Simulation summary

According to r2SCAN, CuBaP in P63/mmc has a theoretical density of 5.50 g/cm3, a ΔE vs. competing phases of -59 meV atom⁻¹, a cohesive energy Ec of 3.99 eV atom⁻¹ and a D(EF) of 0.11 per eV per atom.